Simulation summary

a-SiO2 with an OH site density of 4.1 sites/nm², isopropoxodimethylaluminium adsorbed on a full inhibitor layer of acetic acid (bound by AcOH + OH* → C2H3O2* + H2O; 3.4 per nm²), 1.45 nm² supercell / r²SCAN+rVV10 (remark: not checked against measurements; one patch of a glass that a learned potential made; the slab has a lower form) / molecular adsorption energy, E(surface + molecule) − E(surface) − E(molecule) -1.46 eV